Simulation summary

amorphous HfO2 after F-for-OH substitution at 3.3 nm⁻², from an initial OH coverage of 6.7 nm⁻², removal of one surface atom as HfF4(g), 1.20 nm² surface cell by HSE06//r2SCAN+rVV10 (remark: not checked against measurements; a rebuilt layer, which a real surface needn't reach; an upper bound; one patch of a glass that a learned potential made) -> ΔE_removal at the most favorable site found, with any ligands drawn from the surface 4.41 eV
rearranged form of amorphous Al2O3 with OH, after replacing 3.6 OH per nm² by F, removal of one surface atom as AlF3(g), 1.11 nm² cell by rev-vdW-DF2//r2SCAN+rVV10 (remark: not checked against measurements; a rebuilt layer, which a real surface needn't reach; an upper bound; one patch of a glass that a learned potential made) -> ΔE_removal at the most favorable site found, with any ligands drawn from the surface 4.14 eV
fluorinated monoclinic-phase ZrO2(-111) in a rearranged configuration carrying F, with O atoms replaced at an areal density of 2.3 nm⁻², each by 2 F, removal of one surface atom as ZrF4(g), 1.33 nm² surface cell by HSE06//r2SCAN+rVV10 (remark: not checked against measurements; a rebuilt layer, which a real surface needn't reach; an upper bound) -> ΔE_removal at the most favorable site found, with any ligands drawn from the surface 1.55 eV
4H-SiC(0001), with one OH on each top Si atom, after replacing 1.0 OH per nm² by Cl, removal of one surface atom as SiCl(g), 0.98 nm² cell by r2SCAN+rVV10 (remark: not checked against measurements; an upper bound; on the hexagonally stacked one of this polytype's two terraces; the starting surface has a lower form) -> ΔE_removal at the most favorable site found, with any ligands drawn from the surface 9.39 eV
rearranged form of amorphous InGaZnO4 with OH, after replacing 3.4 OH per nm² by F, removal of one surface atom as ZnF2(g), 1.16 nm² cell by RPBE//r2SCAN+rVV10 (remark: not checked against measurements; an upper bound; one patch of a glass that a learned potential made) -> ΔE_removal at the most favorable site found, with any ligands drawn from the surface 2.84 eV
initially bare MgO(100), after adsorbing 11.4 HBr per nm², removal of one surface atom as MgBr2(g), 1.41 nm² cell by r2SCAN+rVV10 (remark: not checked against measurements; a rebuilt layer, which a real surface needn't reach; an upper bound) -> ΔE_removal at the most favorable site found, with any ligands drawn from the surface 3.05 eV
H-adsorbed Si(111) (θ = 7.8 H/nm², clean starting surface: 2×2 with adatoms and rest atoms), removal of one surface atom as SiH(g), 1.53 nm² surface cell by RPBE//r2SCAN+rVV10 (remark: not checked against measurements; a rebuilt layer, which a real surface needn't reach; an upper bound) -> ΔE_removal at the most favorable site found, with any ligands drawn from the surface 5.05 eV
initially unpassivated, dimerized germanium (100) in the buckled p(2×2) structure, after adsorbing 15.6 fluorine atoms per nm², removal of one surface atom as GeF2(g), 1.28 nm² surface cell by HSE06//r2SCAN+rVV10 (remark: not checked against measurements; a rebuilt layer, which a real surface needn't reach; an upper bound) -> ΔE_removal at the most favorable site found, with any ligands drawn from the surface 1.18 eV